Simulation summary

formula	space group	case	theory	remark	result
W₂Mo₂S₇Se	P3m1, #156	+0.75% biaxial strain in the (0001) plane	GFN1-xTB (tight binding)	doubtful: it relaxed to a cell whose proportions differ from the given one's by over 8%	strain energy 1.282 meV per atom; mean in-plane stress (negative in compression) 1.536 GPa
GaO	Imm2, #44	+1% uniaxial strain along [010]	GFN1-xTB (tight binding)	-	strain energy 0.462 meV per atom; applied uniaxial stress (σ > 0 for tension) 0.899 GPa